When Hg2Zn5Te7 (Cm) is calculated with PBEsol, the calculated largest gap near EF is 0.480 eV and the calculated HOMO-LUMO energy gap ΔEHL is 0.480 eV.
When a (100)-oriented Cs2AuBr7 surface (I4/mmm) (8.0 Å film) is calculated with HSE06, the calculated Eg is 2.3 eV.